First-principles data

Formula  Symmetry  System  Functional  Remark  Result
ZnSnGePAs  P1  -  PBEsol  without LO-TO splitting  highest zone-center phonon frequency 335 cm-1
ZnMn2TiO6  R3  -1.5% biaxial strain in the (0001) plane  HSE06  doubtful  mean electron effective mass 2.34 m_e
tetragonal Al4CuNb5  P4/mmm  -  r²SCAN  -  density of states within about 0.2 eV of the Fermi level 0.566 states/eV per atom
orthorhombic Cr2MoGe  Ama2  at 3 GPa  r²SCAN  -  lattice constant a 4.640 Å; lattice constant b 6.633 Å; lattice constant c 6.645 Å; density 8.853 g/cm³; mean distance to the nearest neighbour 2.385 Å; shortest distance from Cr to its first shell of neighbours 2.320 Å